First-principles data

r²SCAN+rVV10 predicts that ordered Mg$_{0.5}$Hg$_{0.25}$Cd$_{0.25}$Te (Pmn2$_1$, No. 31) has a ΔE$_f$ of -0.7 eV per atom.